First-principles data

Formula & Symmetry & Case & Functional & Shortest helium-molybdenum distance [Å] & Distance from He to the nearest ideal Mo lattice site [Å] \\
\hline
Mo & Im$\bar{3}$m & He interstitial, most stable site, He next to 4 Mo & r2SCAN & 1.93 & 1.76 \\